DFT results

According to PBE+D3(BJ), a two-dimensional crystal of tetragonal CuO₂Sn in P4mm, no. 99 (3-layer-thick film) (remark: doubtful) has a mean density of states in a window of roughly ±0.2 eV centred on EF of 0.364 states/eV per atom. At the MS2 level, Janus PtSSe in P3m1, no. 156 (remark: doubtful) shows a mean density of states in a window of roughly ±0.2 eV centred on EF of 0.100 states/eV per atom. At the DFT (PBEsol) level, R8 Ge in R-3 shows a mean density of states in a window of roughly ±0.2 eV centred on EF of 0.130 states/eV per atom. At the DFT (PBE) level, the (10-10) surface of NiAs-type IrSn in P63/mmc (10.4 Å film) shows a mean density of states in a window of roughly ±0.2 eV centred on EF of 0.456 states/eV per atom. According to DFT-LDA, a (111) slab of gamma′-Ni₃Ti (slab thickness = 4.1 Å) has a mean density of states in a window of roughly ±0.2 eV centred on EF of 1.175 states/eV per atom. At the DFT (PBEsol) level, a (100) slab of orthorhombic FeHSe₂ in Pnma, no. 62 (slab thickness = 6.0 Å) (remark: doubtful) shows a mean density of states in a window of roughly ±0.2 eV centred on EF of 0.840 states/eV per atom. According to DFT-LDA, a (010) slab of orthorhombic CoMnSi (slab thickness = 7.2 Å) has a mean density of states in a window of roughly ±0.2 eV centred on EF of 0.768 states/eV per atom, a spin polarisation in the vicinity of the Fermi level of -30.14 % and a maximum site-projected spin moment of 3.390 μB. According to DFT (PBEsol), a (110) film of PdZnAl (about 8 Å thick, with Ag for the outermost Zn) has a mean density of states in a window of roughly ±0.2 eV centred on EF of 0.420 states/eV per atom. According to r2SCAN meta-GGA, the (100) surface of NbNiAl2 in I-4m2 (7.5 Å film) has a mean density of states in a window of roughly ±0.2 eV centred on EF of 0.826 states/eV per atom. At the DFT (PBE) level, tetragonal GePd₂Si in P4/mmm, no. 123 shows a mean density of states in a window of roughly ±0.2 eV centred on EF of 0.522 states/eV per atom. At the DFT (PBE) level, a (112̄0) slab of rhombohedral Sb₂SiZn in R3m, no. 160 (slab thickness = 10.7 Å) (remark: doubtful) shows a mean density of states in a window of roughly ±0.2 eV centred on EF of 0.240 states/eV per atom. According to PBE+D3(BJ), monoclinic CIY in C2/m, no. 12 has a mean density of states in a window of roughly ±0.2 eV centred on EF of 0.285 states/eV per atom. At the r2SCAN+SOC level, a (101̄0)-oriented film of NNb (thickness of about 8 Å, with substitution of the outermost Nb by Hf) shows a mean density of states in a window of roughly ±0.2 eV centred on EF of 0.346 states/eV per atom. At the rev-vdW-DF2 level, a two-dimensional crystal of rhombohedral CaSiTe₃ in R3m, no. 160 (2-layer-thick film) shows a mean density of states in a window of roughly ±0.2 eV centred on EF of 0.684 states/eV per atom. According to DFT (PBEsol), a (100) slab of ε-H₂Hf (slab thickness = 8.7 Å) has a mean density of states in a window of roughly ±0.2 eV centred on EF of 0.375 states/eV per atom. At the DFT (PBEsol) level, a (110)-oriented film of Al₂CoMn (thickness of about 8 Å, with substitution of the outermost Al by In) shows a mean density of states in a window of roughly ±0.2 eV centred on EF of 0.813 states/eV per atom, a spin polarisation in the vicinity of the Fermi level of -25.45 % and a maximum site-projected spin moment of 2.570 μB. At the DFT (PBEsol) level, a (110) slab of B2 MgY in Pm3̄m, no. 221 (slab thickness = 16.1 Å) shows a mean density of states in a window of roughly ±0.2 eV centred on EF of 1.292 states/eV per atom. According to revPBE, a (001) slab of C54 Si₂Ti (slab thickness = 10.7 Å) has a mean density of states in a window of roughly ±0.2 eV centred on EF of 0.607 states/eV per atom. At the r2SCAN+D3(BJ) level, trigonal Ga₂PSb in P3m1, no. 156 shows a mean density of states in a window of roughly ±0.2 eV centred on EF of 0.031 states/eV per atom. At the DFT (PBE) level, β-AuSe in C2/m, no. 12 shows a mean density of states in a window of roughly ±0.2 eV centred on EF of 0.158 states/eV per atom and a mean Fermi speed of 5.139 10⁵ m/s. At the DFT-LDA level, a (111) slab of cubic Sn₃Y in Pm3̄m, no. 221 (slab thickness = 5.3 Å) (remark: doubtful) shows a mean density of states in a window of roughly ±0.2 eV centred on EF of 0.526 states/eV per atom. At the DFT (PBEsol) level, a (100) slab of orthorhombic MgSn in Pmmn, no. 59 (slab thickness = 10.6 Å) shows a mean density of states in a window of roughly ±0.2 eV centred on EF of 0.431 states/eV per atom. According to r2SCAN+D3(BJ), a (112̄0)-oriented film of Ag (around 7 Å in thickness) (remark: doubtful: the k-mesh, or the interpolation on it, may be too coarse) has a mean density of states in a window of roughly ±0.2 eV centred on EF of 0.240 states/eV per atom. According to r2SCAN meta-GGA, a (110) slab of CsCl-type RuTi (slab thickness = 4.4 Å) has a mean density of states in a window of roughly ±0.2 eV centred on EF of 0.730 states/eV per atom. According to DFT (PBE), a (010)-oriented film of O₅Ta₂ (thickness of about 13 Å, with substitution of the outermost O by Se) has a mean density of states in a window of roughly ±0.2 eV centred on EF of 0.381 states/eV per atom. According to DFT (PBEsol), a (111) slab of cubic La₃Mg in Pm3̄m, no. 221 (slab thickness = 8.7 Å) has a mean density of states in a window of roughly ±0.2 eV centred on EF of 1.321 states/eV per atom. According to DFT (PBE), a (100) slab of tetragonal O₄TaW in P4̄2₁m, no. 113 (slab thickness = 5.0 Å) has a mean density of states in a window of roughly ±0.2 eV centred on EF of 0.415 states/eV per atom. According to r2SCAN meta-GGA, a (101̄1) slab of 3R-CaSi₂ in R3̄m, no. 166 (slab thickness = 12.9 Å) has a mean density of states in a window of roughly ±0.2 eV centred on EF of 0.387 states/eV per atom. At the r2SCAN meta-GGA level, orthorhombic GePt₂Si in Pmc2₁, no. 26 shows a mean density of states in a window of roughly ±0.2 eV centred on EF of 0.209 states/eV per atom. According to DFT (PBEsol), a (112̄0)-oriented film of CuNi (~7 Å slab cut parallel to the {110} planes of the cubic parent structure) has a mean density of states in a window of roughly ±0.2 eV centred on EF of 1.049 states/eV per atom, a spin polarisation in the vicinity of the Fermi level of -58.33 % and a maximum site-projected spin moment of 0.523 μB. At the DFT (PBEsol) level, a (111) slab of fluorite-type CoSi₂ in Fm3̄m, no. 225 (slab thickness = 9.2 Å) shows a mean density of states in a window of roughly ±0.2 eV centred on EF of 0.694 states/eV per atom. According to r2SCAN+rVV10, the (10-10) surface of Hf2ZrC3 in P-3m1 (8.5 Å film) has a mean density of states in a window of roughly ±0.2 eV centred on EF of 0.625 states/eV per atom.